{"formula": "the (110) surface of rock salt (Fm-3m) GaN", "case": "with water at a chemical potential of -1.0 eV from a free molecule's energy at 0 K, lowest termination found", "xc": "r2SCAN+rVV10", "remark": "this method missed its lab check", "γs [J m-2]": -0.77}